{"formula": "gaseous RhCp(CO)(CNMe)", "case": "name: carbonyl(cyclopentadienyl)(methyl isocyanide)rhodium", "xc": "r²SCAN-D4//ωB97X-D3(BJ)", "remark": "not checked against measurements", "vertical ionization energy [eV]": 6.70, "adiabatic ionization energy [eV]": 6.59, "adiabatic electron affinity [eV]": 0.42, "anion vertical detachment energy [eV]": 1.34}
{"formula": "gaseous FeF(CO)", "case": "name: carbonylfluoroiron", "xc": "B2GP-PLYP-D3(BJ)//ωB97X-D3(BJ)", "remark": "not checked against measurements; spin-contaminated; not a one-electron transition, so may not be a spectrum's first strong band", "vertical ionization energy [eV]": 8.99}
{"formula": "gaseous GeH2(CO)", "case": "name: carbonyldihydridogermanium", "xc": "B2GP-PLYP-D3(BJ)//ωB97X-D3(BJ)", "remark": "not checked against measurements", "vertical ionization energy [eV]": 9.01, "adiabatic ionization energy [eV]": 8.44, "adiabatic electron affinity [eV]": 0.55, "anion vertical detachment energy [eV]": 1.21}
{"formula": "gaseous BH3(NMe3)", "case": "name: trihydrido(trimethylamine)boron", "xc": "PBE0-D3(BJ)//ωB97X-D3(BJ)", "remark": "not checked against measurements", "vertical ionization energy [eV]": 10.05, "adiabatic ionization energy [eV]": 8.57}